Simulation summary

[r²SCAN on HSE06 geometries] hexagonal BN, B-on-N antisite defect complexed with a Mg-on-B substitution (BN–MgB), at the measured lattice, charge +2, spin 1/2, about Cs symmetry, nucleus: Mg with 3 N at 2.15 to 2.18 Å and 1 B at 2.28 Å, part of the defect, 2.28 Å from the atom with the most spin (remark: the sign means little, as η is near 1): ²⁵Mg nuclear quadrupole coupling constant = 11.5 MHz
[PBEsol on HSE06 geometries] bixbyite In2O3, Mg-on-In substitution complexed with a Si-on-In substitution (MgIn–SiIn), charge +1, spin 1/2, on the In site with 6 O at a mean 2.18 Å and the In site with 6 O at a mean 2.19 Å, about C1 symmetry, nucleus: Mg with 5 O at 2.06 to 2.15 Å, part of the defect, 2.13 Å from the atom with the most spin (remark: a lower, rearranged state exists): ²⁵Mg nuclear quadrupole coupling constant = 7.99 MHz, ∫(ρ↑ − ρ↓) dV over the atom's Voronoi cell = -0.004 electrons
[r²SCAN on HSE06 geometries] β-Ga2O3 in C2/m, No. 12, Fe-on-Ga substitution complexed with a Mg-on-Ga substitution (FeGa–MgGa), charge -1, spin 5/2, on the Ga site with 6 O at a mean 2.00 Å and the Ga site with 6 O at a mean 2.00 Å, about C1 symmetry, nucleus: Mg with 6 O at 2.00 to 2.14 Å, part of the defect, 3.01 Å from the atom with the most spin: ²⁵Mg nuclear quadrupole coupling constant = 4.17 MHz, ∫(ρ↑ − ρ↓) dV over the atom's Voronoi cell = 0.003 electrons
[PBEsol on HSE06 geometries] Mg1 O1, Li-on-Mg substitution complexed with a Li-on-Mg substitution (LiMg–LiMg), charge -1, spin 1/2, about C2v symmetry, nucleus: Mg with 6 O at 2.07 to 2.13 Å, 2.13 Å from the atom with the most spin, mean of 2 alike (remark: HSE06, which gave the structure, may spread the hole too far): ²⁵Mg nuclear quadrupole coupling constant = 1.22 MHz, ∫(ρ↑ − ρ↓) dV over the atom's Voronoi cell = -0.003 electrons
[DD-PBE0 on HSE06 geometries] theta-Al2O3, F-on-O substitution complexed with a Mg-on-Al substitution (FO–MgAl), charge +1, spin 1/2, on the O site with 3 Al at a mean 1.83 Å and the Al site with 6 O at a mean 1.93 Å, about C1 symmetry, nucleus: Mg with 5 O at 1.93 to 2.10 Å and 1 F at 2.13 Å, part of the defect, 2.1 Å from the atom with the most spin (remark: HSE06, which gave the structure, may spread the hole too far): ²⁵Mg nuclear quadrupole coupling constant = -12.4 MHz, ∫(ρ↑ − ρ↓) dV over the atom's Voronoi cell = -0.004 electrons
[PBEsol on HSE06 geometries] 4H-SiC in P6_3mc, No. 186, Al-on-Si substitution complexed with a Mg-on-Si substitution (AlSi–MgSi), 4H polytype, charge -1, spin 1, on the hexagonal site of Si and the quasi-cubic site of Si, about Cs symmetry, nucleus: Mg with 4 C at 2.06 to 2.15 Å, part of the defect, 2.13 Å from the atom with the most spin: ²⁵Mg nuclear quadrupole coupling constant = -10.1 MHz, ∫(ρ↑ − ρ↓) dV over the atom's Voronoi cell = 0.096 electrons
[r²SCAN on HSE06 geometries] Al1 N1, C-on-N substitution complexed with a Mg-on-Al substitution (CN–MgAl), charge +1, spin 1/2, about C1 symmetry, nucleus: Mg with 3 N at 1.99 to 2.05 Å and 1 C at 2.37 Å, part of the defect, 2.37 Å from the atom with the most spin (remark: this charge is never the stable one): ²⁵Mg nuclear quadrupole coupling constant = 16.0 MHz, ∫(ρ↑ − ρ↓) dV over the atom's Voronoi cell = 0.040 electrons